Calculated properties

SnNaCl3 in Cm by WC => mean electron mass 0.76 electron masses
ordered Al0.5In0.5SiO3 in P312 by r²SCAN+D3(BJ) => mean electron mass 0.57 electron masses